According to r2SCAN+rVV10, K4LaY3Te8 (potassium lanthanum yttrium telluride) in R-3m has a formation energy from the elements of -1.68 eV atom⁻¹.